WTiZr$_2$Hf$_2$N$_6$ (#5)
functional: LAK
remark: doubtful: it includes the strain energy of another functional's geometry
energy of mixing ΔE$_{mix}$ (reference states: HfZrTiN$_3$ and HfZrWN$_3$, both in space group Imm2): -7.096 meV/atom